DFT results

Compound, Space group, Case, Method, Remark, Result
Na2 Ni1 O2, "Cmc21, No. 36", -, HSEsol, -, computed largest spacing between adjacent energy levels near the Fermi level 3.733 eV; computed energy of the lowest unoccupied state relative to the highest occupied state 3.733 eV
Cl2 I1 K3, "P-3m1, No. 164", "(11-20) surface, 6.9 Å thick film", hybrid DFT (HSE06), -, ionization energy 5.83 eV
Ba3 Co4 Ge4, "I-43m, No. 217", "neutral cobalt self-interstitial, 33-atom supercell, referenced to the pure elements", DFT (PBEsol), -, E_f 2.18 eV
cubic CaSiO3 perovskite, -, "substitutional rhodium impurity at the silicon site, 1 of 8 replaced", DFT (r2SCAN), -, energy of substitution 7.78 eV
Cr1 K1 O8 S2, "P-3, No. 147", "substitutional fluorine impurity at the oxygen site (4-fold site), 1 of 24 replaced", DD-r2SCANH, -, computed largest spacing between adjacent energy levels near the Fermi level 4.587 eV; computed energy of the lowest unoccupied state relative to the highest occupied state 1.009 eV; cell spin magnetic moment 10 μB; largest single-site spin moment (m_max) 2.893 μB
Nb1 S2, -, "substitutional phosphorus impurity at the sulfur site in a sheet, 1 of 24 replaced", DFT (LDA), doubtful: it includes the strain energy of another functional's geometry, energy of substitution 2.09 eV
Au1 Sr2, "Pnnm, No. 58", "neutral strontium monovacancy, periodic cell with 24 atoms", hybrid DFT (HSE06), -, density of states N(E) averaged over approximately E_F ± 0.4 eV 0.502 states/eV per atom
Ge1 La5 Rh2, "Fmmm, No. 69", "substitutional gallium impurity at the germanium site, 1 of 4 replaced", DFT (r2SCAN), -, density of states N(E) averaged over approximately E_F ± 0.4 eV 0.878 states/eV per atom
Ag1 Cu2 Sb2 Sr1, "P-3m1, No. 164", "(10-10) surface, 3.8 Å thick film", WC, doubtful, work function Φ 4.02 eV
Cu2 Hg1 Se2 Si1 Te2, "Fmm2, No. 42", "neutral silicon monovacancy, periodic cell with 32 atoms", DFT (LDA), -, computed energy of the lowest unoccupied state relative to the highest occupied state 0.000 eV
Co4 Ge6 Sr1, "I-42m, No. 121", -, DFT (PBEsol), -, C33 277.5 GPa; C44 87.90 GPa; ν (Hill average) 0.275; longitudinal wave speed c_L in a polycrystal 5.491 km s⁻¹; transverse acoustic velocity v_T in polycrystalline form 3.061 km s⁻¹; Debye temperature from elastic constants 409.4 K
In2 Ru1 Y6, "P31m, No. 157", "substitutional cadmium impurity at the indium site, 1 of 6 replaced", HISS, doubtful: this method may have relaxed the cell to another structure than the given one, density of states N(E) averaged over approximately E_F ± 0.4 eV 0.781 states/eV per atom